Computed values

Compound & Space group & Theory & Remark & ΔH_f [eV/atom] \\
\hline
K2OsRuF12 & C2, no. 5 & r2SCAN meta-GGA & doubtful: it includes the strain energy of another functional's geometry & -2.14 \\
MnTiF6 & R-3, no. 148 & BLYP & doubtful: it includes the strain energy of another functional's geometry & -3.18 \\
TiCuAg3Al & Amm2 & DFT-LDA & doubtful: it includes the strain energy of another functional's geometry & -0.09 \\
SbGaF6 & R-3, no. 148 & RPA@r²SCAN & - & -2.48 \\